Simulation summary

crystal	case	functional	remark	result
nitrided SiO2 on the polar faces of 4H-SiC	N atom (bonded to 3 Si at 1.71 to 1.89 Å; 2.4 Å from the defect's centre; 1.1 Å into the amorphous SiO2 from the interface at the Si face (0001) of 4H-SiC) at interstitial H (charge -1; 2.1 Å into the amorphous SiO2 from the interface at the Si face (0001) of 4H-SiC) in a stack	r2SCAN ΔSCF on HSE06 geometries	atoms' shifts narrowly missed their lab check; one small model of the interface	binding-energy separation between the N 1s core level and the 4H-SiC VBM (calibrated with one measured line) 394.77 eV
aqueous conversion of [Ce(C3H2O4)2(H2O)4]⁻ (square antiprismatic, doublet, ligand bound by 4 carboxyl O) to [Ce(C3H2O4)2(H2O)3]⁻ (pentagonal bipyramidal, doublet, ligand bound by 4 carboxyl O)	balanced by liquid water; ligand, in any protonation state: malonate	PBE0-D3(BJ)/SMD//B3LYP-D4 with no outer waters	not checked against measurements	standard-state Gibbs free energy change (25 °C) -0.5 kJ mol⁻¹